Simulation summary

Within ωB97M-V/SMD//B3LYP-D4, the second intermediate in the aqueous oxidation of the Si-Si bond of Si(OH)F-Si on an edge of a ten-atom cage cut from silicon and capped with H, as on a (100) face (a cluster model of silicon) by peracetic acid with HF (3 further explicit waters, etchant at 1 mol/L, its parts already together, multistep oxidation; at this point: adduct) is found to have a Wiberg bond order between the central Si and the leaving Si of 0.89, an IAO-derived charge of the silicon center of 1.12 e and a net atomic charge of the leaving Si from IAO population analysis of -0.02 e.
Within r2SCAN meta-GGA, an O atom (bonded to 1 In and 3 Ga; 3.86 Å from the defect) at an O vacancy holding two H (charge +2; as one H on metal and a hydroxyl; the missing O was bonded to 3 Ga; nearest metals Ga at 1.8 Å, Ga at 2.1 Å, Ga at 2.1 Å, Ga at 3.1 Å and Ga at 3.6 Å) in amorphous In-Ga oxide (In:Ga = 1:5) (remark: such values missed their lab check; a learned potential made the glass) is found to have a ¹⁷O QCC (C_Q) of 1.74 MHz and a quadrupolar asymmetry parameter η_Q of 0.56.
Within r2SCAN+rVV10, the ligand transfer O* + COF2 → O-COF* + F*, which hands F to a top Zr atom (originally bonded to 6 O) on m-ZrO2(-111), clean surface (1.33 nm² supercell) (remark: not checked against measurements) is found to have an E_ads of the reactant prior to reaction (more negative = stronger binding) of -1.80 eV and a ΔE_rxn (separated reactants → product, most favourable site found) of -3.07 eV.
Within r2SCAN ΔSCF on r2SCAN+rVV10 geometries, a C atom (in C9H24HfN3; bonded to 2 H, N and C; one of 3 alike) of reacted Hf(NEtMe)4 (split into C9H24HfN3 (on Mo and O) and C3H8N (on Mo)) on O(2×1)/Mo(110) with threefold-hollow adsorption at θ_O = 0.5 (coverage 0.55 × 10¹⁴ cm⁻²) (remark: its lab check passed, but had no case like this; other products may be lower; the hole is probably overscreened in this small cell; a charge-transfer final state, so the main line may lie higher) is found to have a C 1s BE (vs. E_F, one-point calibration to experiment) of 285.94 eV.
thermal ALD of Ti5Si3 on Si/Ti-terminated Ti5Si3(0001) from Ti(N(CH3)2)2Cl2, then SiH3CH3 (doses: 10 Pa for 2 s then 100 Pa for 10 s, with 5 s purges) was studied in a mean-field microkinetic model on optB88-vdW//rev-vdW-DF2 (worse than guessing on published processes) (remark: this model missed its lab check; growth from the precursor alone may be false; the model has no sink for the precursor's carbon, so any that stays limits growth; saturation is unsure, as dense layers rebuild the surface; no growth of Ti5Si3, with solid SiC favoured; that may be false, as this functional puts deposition too far uphill; the precursor alone deposits more if its residues can form a compound), where its net GPC (Si, 400 °C) equals 0.00 atoms/nm² and its net GPC (Ti, 400 °C) equals 0.00 atoms/nm².
Within r2SCAN on r2SCAN+rVV10 geometries, a C atom (bonded to 2 H, O and C; one of 4 alike) of intact adsorbed Si(OEt)4 on GaAs(110) (clean surface) (coverage 0.74 × 10¹⁴ cm⁻²) (remark: less sure, as electrons probably drifted into a level that the hole pulls down) is found to have a q_Bader(C) with the core hole (hole charge included) of -0.62 e and an adsorbate's uptake of Bader electrons in response to core ionisation (overstates the charge transfer) of 0.18.
A complex of a C substitutional on O and a Ca substitutional on Hf in monoclinic hafnia (ground-state configuration in each charge state) was studied in r2SCAN meta-GGA (remark: the supercell may bias an open shell's anisotropy; not checked against measurements), where its lowest eigenvalue of the elastic dipole tensor in charge state 0 (positive for lattice expansion) equals 8.0 eV, its median of the three elastic dipole tensor eigenvalues for the defect with charge 0 (positive when the crystal tends to expand) equals 11.5 eV and its elastic dipole tensor, max. principal value (q = 0, > 0 for expansion) equals 21.2 eV.
Within binary-encounter-Bethe (BEB) theory on G0W0 levels//ωB97X-D3(BJ), gaseous Ni(PF3)2 (name: bis(trifluorophosphine)nickel) (remark: not checked against measurements) is found to have a peak electron-impact TICS of 16.7 Å² and an energy of the electron-impact ionisation cross-section maximum of 113 eV.
A Zn atom (bonded to 4 O; 3.06 Å from the defect) at an O vacancy (charge +2; the missing O was bonded to 1 In and 3 Zn; nearest metals Zn at 2.4 Å, Zn at 2.5 Å, Zn at 2.7 Å, Zn at 3.1 Å and In at 3.1 Å) in amorphous In-Zn oxide (In:Zn = 1:5) was studied in r2SCAN meta-GGA (remark: not checked against measurements; a learned potential made the glass; includes a lasting rearrangement of the glass; without the cell's charged background, about 0.2 eV higher per unit of positive charge; with the core hole its sign may differ), where its initial-state zinc 1s core-electron binding energy minus its mean value in the film without defects equals 0.13 eV and its defect-induced initial-state shift in the Zn 1s binding energy of the same atom equals -0.12 eV.
SiH3N(CH3)2* → N(CH3)2* + SiH3* over CoSi(100) terminated by Co and Si, cyclopentadienyl precoverage 1.9 nm⁻² (supercell area of 1.56 nm²) was studied in rev-vdW-DF2 (remark: this method missed its lab check on clean surfaces' barriers), where its transition-state level on the energy profile, with the gas-phase reactant as zero equals -0.76 eV.
The reaction Mn(CH3COO)* + Cl* → Mn vacancy + MnCl(CH3COO)(g) at a top Mn atom (originally bonded to 5 Cl) on (10-14)-oriented MnCl2 surface (1.58 nm² supercell) was studied in RPBE//r2SCAN+rVV10 (remark: not checked against measurements), where its desorption energy of the etching product equals 0.79 eV.
Within r2SCAN meta-GGA, a (001)-oriented titanium dioxide surface (space group P42/mnm, No. 136) (rutile-structure slab of 17.7 Å, stepped cleavage in a 4.60 × 9.19 Å cell, Ti atom at a depth of 0.31 Å from the outermost atom) (remark: may depend on the slab's thickness) is found to have a net Bader charge of 2.21 e and a nearest Ti–O separation of 1.777 Å.
An O atom (neighbours Ga at 1.83 Å (which has 4 O), Ga at 1.92 Å (5 O), Ga at 1.98 Å (5 O)) in amorphous multicomponent oxide with In, Ga and Zn cations in a mole ratio of 1:4:1 (defect-free quenched configuration #1, spectral broadening 1 eV, measured ZnO peak used as the energy calibration standard) was studied in r2SCAN with a full core hole (remark: not checked against measurements; a learned potential made the glass), where its peak absorption cross section at the oxygen K edge (1st peak out of 4) equals 0.96 Mb, its maximum cross-section σ_max of O K-edge absorption peak 2 of 4 equals 0.89 Mb, its σ_peak (O K-edge XAS, peak 3 of 4) equals 0.58 Mb and its σ_abs at the 4th of 4 O K-edge maxima equals 0.46 Mb.
A surface Si atom (bonded to 3 N, and to C of the adsorbate; 0.2 Å below the adsorbate-free surface's top heavy atom) beside intact adsorbed C2H4 on bare β-Si3N4(0001) (coverage 0.67 per nm²) was studied in PBEsol ΔSCF on r2SCAN+rVV10 geometries (remark: its lab check passed, but had no case like this; the surface is metastable, as it has a lower form), where its BE(Si 2p3/2) relative to E_vac of the surface prior to adsorption (single-line experimental calibration) equals 105.97 eV and its Si 2p3/2 relative binding energy (substrate line set to zero) equals -0.76 eV.
Within binary-encounter-Bethe (BEB) theory on G0W0 levels//ωB97X-D3(BJ), gaseous Ru(CO)3(PMe3) (name: tricarbonyl(trimethylphosphine)ruthenium) (remark: not checked against measurements) is found to have a total electron-impact ionization cross section at 8 eV of 0.226 Å², a total electron-impact ionization cross section at 10 eV of 1.32 Å², a total electron-impact ionization cross section at 12 eV of 2.70 Å², a total electron-impact ionization cross section at 15 eV of 5.06 Å², a total electron-impact ionization cross section at 20 eV of 11.2 Å² and a total electron-impact ionization cross section at 30 eV of 20.2 Å².
the gas-phase ligand-exchange reaction ReF6 + SiH3N(CH3)2 → Re(N(CH3)2)F5 + SiH3F was studied in PW6B95-D3(BJ)//ωB97X-D3(BJ) (remark: not checked against measurements; strong spin-orbit coupling is left out), where its enthalpy change of the reaction at 298 K equals -164.3 kJ/mol.
An O atom (bonded to 4 In; 2.91 Å from the defect) at interstitial H (charge -1; as a hydroxyl; nearest metals In at 2.6 Å, In at 2.7 Å, In at 2.7 Å, In at 2.8 Å and In at 2.9 Å) in amorphous In2O3 was studied in LAK on r2SCAN geometries (remark: such values missed their lab check; a learned potential made the glass; it may ionize in a larger cell; metals trap two of the electrons, and in HSE06 such forms are almost never as stable as charge +1; includes a lasting rearrangement of the glass), where its ¹⁷O QCC (C_Q) equals -2.66 MHz.
the gas-phase formation of Ru(SiHCl2)Cl3 and HCl from RuCl4 and SiH2Cl2 by silylation was studied in transition-state theory with Eckart tunneling on ωB97M-V//ωB97X-D3(BJ) (remark: not checked against measurements; a ground state's spin is unsure; part of the path wasn't followed, so the barrier may be higher; needs a change of spin, so may be far slower; a path in another spin may be far faster), where its log10 of the per-collision reaction probability for the singlet pathway at 100 °C in the high-pressure limit equals -17.1, its log10 of the per-collision reaction probability for the singlet pathway at 200 °C in the high-pressure limit equals -14.5, its log10 of the per-collision reaction probability for the singlet pathway at 300 °C in the high-pressure limit equals -12.8 and its log10 of the per-collision reaction probability for the singlet pathway at 400 °C in the high-pressure limit equals -11.6.
The band of the O-H stretch of weakly hydrogen-bonded OH bonded to Si (mixed with the O-H stretch of hydrogen-bonded OH bonded to Hf; one mode per cell) at the reacting site after the step O-HfBr3* + H2O → O-HfBr2(OH)* + HBr (earlier: HfBr4 binds at O-H and loses Br as HBr) on α-cristobalite SiO2(101) with 4.9 single silanols per nm² (1.6 nm² cell) was studied in rev-vdW-DF2 (remark: such values missed their lab check in r2SCAN+rVV10; the product may have lower forms), where its harmonic vibrational wavenumber ν̃ equals 3517 cm-1.
Within PBE0-D4//rev-vdW-DF2, solid Co(C12H28NSi2)2 (C12H28NSi2 has SMILES CC(C)(C)C(=C[Si](C)(C)C)[N-][Si](C)(C)C) (molecular crystal, space group C2/c, 2 formula units per primitive cell) (remark: the same calculation in rev-vdW-DF2 missed its lab check on differences between like compounds) is found to have a static energy of sublimation ΔE_sub, phonons and molecular vibrations excluded of 120.3 kJ/mol, an approximate solid-to-gas enthalpy change at 298 K (static energy change − 2RT) of 115.3 kJ/mol and a D4 dispersion correction to the static sublimation energy of 151.1 kJ/mol.
Vanadium in an interstitial position in zinc-blende SiGe (space group F-43m, No. 216) (ordered alloy, lowest-energy configuration along the migration path) was studied in HSE06 hybrid DFT (remark: not checked against measurements), where its relaxation volume in charge state 0 equals 3.6 Å3.
the aqueous conversion of [Sn(C2H6O7P2)(OH)(H2O)]⁻ (distorted seesaw, singlet, ligand bound by 2 phosphoryl O, protonated at alcohol O and phosphoryl O ×2) to [Sn(C2H5O7P2)(H2O)2]⁻ (seesaw, singlet, ligand bound by 2 phosphoryl O, protonated at alcohol O and phosphoryl O) (balanced by liquid water; ligand, in any protonation state: 1-hydroxyethane-1,1-diphosphonate) was studied in r2SCAN-D4/SMD//B3LYP-D4 with no outer waters (remark: not checked against measurements), where its ΔG° at 25 °C equals 8.1 kJ/mol.
Within RPBE//r2SCAN+rVV10, the reaction F* + H* → HF(g) (recombinative desorption) at the two atoms of one dimer (Ge-F and Sn-H) on H/Ge(001)-(2×1), H-covered everywhere but the reaction site (2.56 nm² supercell) (remark: r2SCAN+rVV10 missed its lab check on barriers) is found to have an activation energy of 1.53 eV and a ΔE‡_rev (adsorbed products) of 0.74 eV.
Within HSE06 hybrid DFT, P on Si's site next to P on Si's site in ZrSiO4 (space group I41/amd) (charge +1, spin 1/2, about Cs symmetry, nucleus: O with 1 Si at 1.61 Å and 2 Zr at 2.18 to 2.21 Å, 2.18 Å from the atom with the most spin) (remark: this charge is never the stable one) is found to have a smallest-magnitude principal value of the ¹⁷O hyperfine tensor of 2.36 MHz, a ¹⁷O A-tensor eigenvalue of intermediate magnitude of 8.25 MHz, a ¹⁷O principal hyperfine coupling constant (largest in magnitude) of 8.72 MHz and an A_iso^core(¹⁷O) of 0.75 MHz.